Calculated properties

An F atom (bonded to C; one of 7 alike) of intact adsorbed octafluorocyclobutane on clean anatase TiO2(101) (coverage 0.86 per nm²) was studied in r2SCAN on r2SCAN+rVV10 geometries, where its F Bader charge (ground state) equals -0.65 e, its atoms-in-molecules (AIM) charge on F with the core vacancy present and its charge counted equals 0.08 e, its increase in the adsorbate's Bader electron population with the core hole (an overestimate of the charge transfer) equals 0.03 and its initial-state F 1s CLS range over like atoms (max − min) equals 0.31 eV.
Within r2SCAN on r2SCAN+rVV10 geometries, an F atom (bonded to C, and to Hf of the surface) of intact adsorbed hexafluoroacetylacetone (enol) on hydroxyl-covered monoclinic HfO2(001) with a bridging OH density of 7.6 × 10¹⁴ cm⁻² (coverage 0.95 per nm²) (remark: at best metastable, as a reacted form is lower) is found to have a F Bader charge (ground state) of -0.68 e, an atoms-in-molecules (AIM) charge on F with the core vacancy present and its charge counted of 0.04 e and an increase in the adsorbate's Bader electron population with the core hole (an overestimate of the charge transfer) of 0.11.